Calculated properties

LAK on r²SCAN geometries predicts that an H atom (neighbours Zn at 1.66 Å (which has 4 O), In at 2.15 Å (5 O), In at 2.36 Å (5 O); nearest O at 2.42 and 2.47 Å) at an O vacancy with one H 2.9 Å away (charge 0; as H on metal; the missing O was bonded to 2 In, 1 Ga and 1 Zn; the metals nearest to the vacant site are Ga at 1.6 Å, In at 2.2 Å, In at 2.3 Å, Zn at 2.4 Å and Ga at 3.2 Å) in amorphous In-Ga-Zn oxide (In:Ga:Zn = 3:1:1) (remark: not checked against measurements; a learned potential made the glass; the structure isn't a minimum in HSE06; it may ionize in a larger cell; this form is never the stable one in HSE06) has a one-third of the trace of the ¹H hyperfine tensor of 47 MHz, a smallest-magnitude eigenvalue of the ¹H hyperfine matrix of 45.4 MHz, a ¹H HFCC (intermediate-magnitude principal component) of 45.7 MHz and a principal value of A(¹H) with the largest magnitude of 49.9 MHz.
r²SCAN-D4/SMD//B3LYP-D4 gives the Si–O bond-breaking reaction of the OH⁻ anion with the silylated oxide or low-κ film model cluster Si(C2H5)(CH3)2-OSiH3 in water (3 further explicit waters, etchant at 1 mol/L, associative path) (remark: this method missed its lab check) a ΔG‡(25 °C, largest rise from reactants or any earlier minimum) of 72.2 kJ/mol and a lg(k/s⁻¹) per bond from Eyring theory at 25 °C and c(etchant) = 1 mol/L of 0.1.
ωB97M-V with measured sublimation enthalpies and rev-vdW-DF2's formation energy of the solid gives the net deposition reaction 8Ti(CH3)Cl3(g) + 2SiH4(g) = TiSi2(s) + 3TiCl4(g) + 4TiCl3(g) + 8CH4(g) (remark: this method missed its lab check) a 298 K reaction enthalpy of -5.21 eV.
PBE0-D3(BJ)/SMD//B3LYP-D4 with no outer waters and a literature proton hydration energy gives the acid dissociation [WO2(C2H4NO2)(C2H5NO2)(OH)] ⇌ [WO3(C2H4NO2)(C2H5NO2)]⁻ + H⁺ in water (ligand, in any protonation state: glycinate) (remark: the same calculation in ωB97M-V/SMD missed its lab check; the method's mean absolute error on like measurements is 4.1 log units) a pKa (25 °C) of 6.1.
r²SCAN molecular dynamics predicts that the recoil ejection of Hf from the surface of clean (100) surface of HfN (kick along the outward normal to the Hf atom, which has 5 Hf-N bonds to the surface and lies 0.14 Å below the highest atom, 0.82 nm² cell at 0 K, one trajectory after a recoil of 10.5 eV) has a ΔE_pot at 178.86 fs of 8.83 eV and a ΔE_pot at 226.57 fs of 8.79 eV.
r2SCAN gives the C_{Si}-F_{i} associate in diamond cubic Si (net spin 1 μB at charge 0 and 0 μB at charge -1, in a metastable form at charge -1) (remark: one charge is never the lowest (negative U); one charge would lose its carrier to a band; from an extrapolated curve; such values missed their lab check) an E_rel (q = -1, from the q = 0 geometry) of 0.06 eV and an electron–phonon coupling strength (Huang–Rhys factor) in charge state -1, from the geometry of charge state 0 of 2.9.
r2SCAN gives an H atom (neighbours Zn at 1.62 Å (which has 3 O), In at 2.11 Å (6 O); nearest O at 2.48 and 2.64 Å) at an O vacancy with one H 2.2 Å away (charge -1; as H on metal; the missing O was bonded to 2 Ga and 1 Zn; the metals nearest to the vacant site are Ga at 1.6 Å, Ga at 1.6 Å, Zn at 2.1 Å, Ga at 3.2 Å and Zn at 3.4 Å) in a-InGaZnO4 obtained at a quenching rate of 3 K ps⁻¹ (remark: such values missed their lab check, which had only other elements; a learned potential made the glass; metals trap two of the electrons, and in HSE06 such forms are almost never as stable as charge +1) a ²H NMR quadrupolar coupling parameter C_Q of 0.045 MHz and an electric field gradient asymmetry parameter of 0.42.
ωB97X-D3(BJ) gives gaseous Mg(EtCp)(NH2)⁻ (doublet, anion of: amido(ethylcyclopentadienyl)magnesium) (remark: the ion is at best metastable) a Hirshfeld charge on Mg of 0.06 e, a Hirshfeld charge of the ethylcyclopentadienyl group of -0.61 e, a sum of Hirshfeld atomic charges in the amido ligand of -0.45 e, a Mg Hirshfeld spin population of 0.75, a Hirshfeld spin population on the EtCp ligand of 0.17 and a Hirshfeld spin on NH2 of 0.08.
PBEsol gives Cl occupying an interstitial site at a ⟨100⟩ dislocation of edge character in W (Im-3m) (Burgers vector ⟨100⟩, line along ⟨011⟩, glide plane (011), one defect per 8.9 Å of line) a distance between Cl and its closest neighboring atom in the bulk of 2.14 Å and a Lowdin charge of Cl, bulk of 0.62 e.
harmonic transition-state theory on r²SCAN+rVV10//rev-vdW-DF2 gives the reaction Ir(C2H4)(Cp)* → Ir(Cp)* + C2H4* on Ir(100) (remark: the same calculation in rev-vdW-DF2 missed its lab check on barriers; an adsorbate's ring lies on the surface, and has nearly left its metal; close to its periodic image, so may depend on the cell's size) a log10 k_f(200 °C) in s⁻¹ of 3.0, a log10 k_f(300 °C) in s⁻¹ of 4.6 and a log10 k_f(400 °C) in s⁻¹ of 5.8.
r²SCAN+rVV10 gives AlN (wurtzite), Mg content 8.33% and Hf content 8.33% of cation sites ((0001) film at 0% biaxial strain, one quasi-random Al40Mg4Hf4N48 cell, uniform polarization reversal through the layered hexagonal structure) (remark: not checked against measurements) a polarisation switching barrier of 323.4 meV per formula unit, an end-point energy difference of the switching path (final minus initial) at fixed dopant arrangement of 4.2 meV per formula unit and a half of the polarisation reversal 2P_s along the c-axis of 124.3 μC/cm2.
r²SCAN+rVV10 gives perovskite CaTiO3:(La,K) with 1 La and 1 K on the Ca sublattice, 8 formula units (lowest arrangement found, stress-free, space group R3) (remark: not checked against measurements) an ECoN(La) of 11.7, a largest lanthanum shift from the ideal position of 0.08 Å, an average length of the bonds to potassium of 2.791 Å, a d_min of K bonds of 2.731 Å, an ECoN(K) of 11.9 and a largest potassium shift from the ideal position of 0.07 Å.
LAK on r²SCAN+rVV10 geometries predicts that 2H-MoS2 (P63/mmc) with Re on 4.17% of the Mo sites (7.7×10²⁰ cm⁻³) (bulk layered crystal, periodic array of neutral dopants, at the undoped r2SCAN+rVV10 lattice, no spin-orbit coupling) (remark: the same calculation in HSE06 missed its lab check; the sampled k-points may miss some valleys) has an electron optical mass of 0.723 m_0 and an unscreened plasma energy ħω_p of 1.21 eV.
HISS gives interstitial O near the interface of SiO2 on 4H-SiC(11-20) (0.8 Å into the amorphous SiO2 from interface 1, bonded to 2 Si at charge 0, bonded to 2 Si at charge -2) (remark: one site in one model; a metastable level in HSE06; its rebonding leaves an atom further out short of a bond; the defect moves or rebonds away from this site; its depth differs with its charge; the same calculation in HSE06 missed its lab check) a thermodynamic charge-state transition energy (0/-1) measured from the valence band top of 4H-SiC of 2.64 eV.
RPBE on r²SCAN geometries predicts that aluminum impurity atoms dissolved in TaN (P-62m) (rich limits set by the pure elements or spontaneous vacancies, ignoring other compounds) (remark: the same calculation in r2SCAN missed its lab check; may not be converged with the cell's size; this route is in doubt) has an activation energy for Ta-vacancy-mediated diffusion at equilibrium under Ta-rich conditions, referenced to the most stable site of 5.94 eV and an activation energy for Ta-vacancy-mediated diffusion at equilibrium under N-rich conditions, referenced to the most stable site of 3.97 eV.
PBEsol on HSE06 geometries gives substitutional vanadium on the aluminum site in α-Al2O3 (R-3c) (charge +1, spin 1/2, about C1 symmetry, nucleus: Al with 6 O at 1.83 to 2.00 Å, 2.83 Å from the atom with the most spin) (remark: the sign means little, as η is near 1) a ²⁷Al quadrupolar coupling constant of -1.94 MHz.
r²SCAN with semicore states gives an O atom (bonded to 2 In and 1 Ga at 1.79 to 2.17 Å) in amorphous In-Ga oxide (In:Ga = 1:5) (defect-free, quenched sample 8) (remark: such values missed their lab check; a learned potential made the glass) an oxygen-17 quadrupolar coupling C_Q of 5.45 MHz.
PBE0-D3(BJ) on r²SCAN+rVV10 geometries predicts that the reaction Si-H + HCl → Si-Cl + H2 of one molecule with one Si-H bond in a-Si:H supercell of composition H12Si108 (hydrogen atomic fraction 10%) (at one 1.49 Å bond picked for a low transition state, with the attacked Si bonded to H at 1.49, Si at 2.34, Si at 2.36 and Si at 2.37 Å, and the leaving H to 1 Si) (remark: the same calculation in r2SCAN+rVV10 missed its lab check on reaction energies; a learned potential made the glass; some cells of the glass have a lower form) has a final-state energy relative to the free reactant molecule and pristine glass (by-product in the gas phase, negative if exoergic) of 0.04 eV.
harmonic transition-state theory on RPBE//rev-vdW-DF2 predicts that the reaction Mo((CH3)3CN)2(N(CH3)2)2* → Mo((CH3)3CN)(N(CH3)2)2* + (CH3)3CN* on Si-terminated tetragonal MoSi2(112) precovered with 4.8 CH3 per nm² (1.65 nm² cell) (remark: the surface itself rearranges; the layer rearranges into a higher form than its reference, and a lower one may exist; getting through the layer probably has a higher barrier; no saddle, and the path may rise further; may be too fast, as any rise to the separated fragments isn't counted) has a log10 γ (reaction probability per gas-phase collision with the surface, no blocking by the layer, 300 °C) of -88.6.
r²SCAN+rVV10 predicts that a polar Pca2_1 Hf0.5Zr0.5O2(001) slab between the Ti faces of two TiN(111) electrodes shorted together (8 cation planes thick, ordered alloy, rock-salt TiN strained to fit the film, abrupt single-domain model, polarization counted from cubic fluorite, polarized from bottom to top, with one added O atom between cation planes 4 and 5 from the bottom, one per 79 Å², neutral cell, planes counted from the interface that the polarization points away from) (remark: not checked against measurements; the added atom left the layer that it was put in; the film became distorted at an interface) has an average cation charge from Bader analysis in cation layer 7 of 2.64 e and an average cation charge from Bader analysis in cation layer 8 of 1.98 e.
LAK on r²SCAN geometries gives a Zn atom (neighbours O at 1.92, 2.02 and 2.04 Å; H at 1.63 Å; nearest metal Zn at 2.91 Å; 1.63 Å from the defect) at interstitial H (charge -1; as H on metal; nearest metals Zn at 1.6 Å, Zn at 1.9 Å, In at 2.0 Å, Zn at 2.2 Å and In at 3.4 Å) in amorphous 5:1:6 indium-gallium-zinc oxide (remark: such values missed their lab check; a learned potential made the glass; usually not the lowest form at this charge; the sign means little, as η is near 1) a ⁶⁷Zn C_Q of 26.4 MHz and an electric field gradient asymmetry parameter of 0.95.
DD-r²SCAN predicts that Pt on Ti's site in rutile TiO2 (P42/mnm) (net spin 0 μB at charge 0 and 1 μB at charge -1) (remark: depends on the cell's size; the host also self-traps holes; such values missed their lab check) has a vertical PL energy, valence band hole captured by the defect at q = -1 of 2.11 eV.
HSE06-D3(BJ)//r²SCAN+rVV10 gives the etch step (*Si)3CH + HCl(g) → (*Si)3CCl + H2(g) (HCl replacing H) on 4H-SiC(000-1) with a single hydrogen atom chemisorbed on each first-layer C atom (0.98 nm² cell) (remark: r2SCAN+rVV10 missed its lab check on barriers; on the hexagonally stacked one of this polytype's two terraces) a reaction barrier measured from the adsorbed initial state of 3.78 eV, a saddle-point energy relative to the separated-reactant asymptote of 3.55 eV, an activation energy of the reverse reaction starting from the adsorbed products of 2.92 eV and an overall energy barrier (largest increase from any state to a subsequent one, including desorption) of 3.78 eV.
HSE06 (partly with r²SCAN force constants) + T-matrix and Boltzmann transport gives Hf_{In} in wurtzite InN (P63mc) (charge +1, no free-carrier scattering, 1e20 defects/cm³, averaged over directions) (remark: the same calculation in r2SCAN missed its lab check on dopants that give free carriers; the defect's scattering is probably a little low) a κ_L (300 K, defect IFC perturbation only) of 98.7 W/(m·K).
r2SCAN predicts that an In atom (with a share of the trapped electrons; neighbours O at 2.16, 2.21, 2.23 and 2.26 Å; nearest metal Zn at 2.63 Å; 2.59 Å from the defect) at interstitial H (charge -1; as a hydroxyl; nearest metals Zn at 2.4 Å, Zn at 2.4 Å, Zn at 2.4 Å, Zn at 2.4 Å and In at 2.5 Å) in amorphous InZnO_x (In/Zn = 1/2) (remark: such values missed their lab check, which had only other elements; a learned potential made the glass; it may ionize in a larger cell; metals trap two of the electrons, and in HSE06 such forms are almost never as stable as charge +1) has a C_Q(¹¹⁵In) of -325 MHz and an electric field gradient asymmetry parameter of 0.50.
HSE06 on r²SCAN geometries predicts that a Ga atom (bonded to 4 O; 3.73 Å from the defect) (the higher in coupling of 2 such) at an O vacancy with one H 4.8 Å away (charge -1; as H on metal; the missing O was bonded to 1 In and 2 Zn; the metals nearest to the vacant site are In at 1.4 Å, Zn at 2.0 Å, Zn at 2.5 Å, Zn at 3.1 Å and Zn at 3.3 Å) in amorphous 1:1:2 indium-gallium-zinc oxide (remark: such values missed their lab check; a learned potential made the glass; metals trap two of the electrons, and in HSE06 such forms are almost never as stable as charge +1; the sign means little, as η is near 1) has a C_Q(⁷¹Ga) of 12.0 MHz.
r2SCAN predicts that Sn on Si's site next to a vacancy of Si in α-quartz SiO2 (P3221) (net spin 0 μB at charge -2 and 1 μB at charge -3) (remark: the same atoms are lower as another defect; a lower electronic state was found; it has rearranged away from the named sites; one charge is never the lowest (negative U); an unsure charge correction; such values missed their lab check) has an E_rel (q = -2, from the q = -3 geometry) of 4.03 eV.
r2SCAN predicts that an additional atom of tin in ZrC (Fm-3m) (having taken the site of one C, which it pushed off) has a q_Bader(Sn) of -0.49 e, a local magnetic moment on Sn of 0 Bohr magnetons, a relaxation volume of 27.0 Å³, a minimum Sn-C distance of 2.23 Å and a minimum Sn-Zr distance of 2.60 Å.
r²SCAN+rVV10 on r²SCAN geometries gives one extra Be atom in porous carbon-doped silicon oxide (SiCOH) with two methyl groups for each three Si (Fermi level at mid-gap) (remark: not checked against measurements; the glass is a bond-switching model; no lower charge was tried) an energetically favoured charge state of 0.00 e.
HSE06 predicts that a Ge dangling-bond defect (three Si nearest neighbors) near the interface of SiO2 with (001)-oriented relaxed Si0.75Ge0.25 (0.5 Å into the Si0.75Ge0.25 from interface 2, total charge 0, reaction: Ge• + NH3 → Ge-NH2 + H) (remark: one path at one site in one model; the bonds that change differ from those named; the released atom ends up bonded, not free; an end point may not be fully relaxed; the products have a lower arrangement; not checked against measurements) has a final-state energy on the reaction path, measured from the unreacted neutral dangling bond and isolated NH3 of 1.43 eV.
transition-state theory on PBE0-D3(BJ) on r²SCAN+rVV10 geometries predicts that one H2O molecule in amorphous-phase MgSiO3 (remark: not checked against measurements; a learned potential made the glass; for the intact gas, which may also react with the glass; uncertain by an order of magnitude or more; a real film may be far more permeable; in some cells a lower path may be missing, or one of the path's saddles is unconfirmed, so the barrier may be too low, or the gas reacts beyond the saddle, or the top is approximate, as no saddle converged) has a log10 P (P in mol m⁻¹ s⁻¹ Pa⁻¹, dilute gas, 200 °C, median of 5 cells) of -30.4, a log10 P (P in mol m⁻¹ s⁻¹ Pa⁻¹, dilute gas, 400 °C, median of 5 cells) of -26.0 and a log10 P (P in mol m⁻¹ s⁻¹ Pa⁻¹, dilute gas, 900 °C, median of 5 cells) of -21.5.
r²SCAN on HSE06 geometries predicts that Ca on Hf's site next to Sn on Hf's site in monoclinic HfO2 (P21/c) (charge -1, spin 1/2, about C1 symmetry, nucleus: Sn with 6 O at 2.00 to 2.13 Å, part of the defect, 2.0 Å from the atom with the most spin) (remark: this charge is never the stable one) has a Voronoi atomic spin population ρ of -0.006 electrons.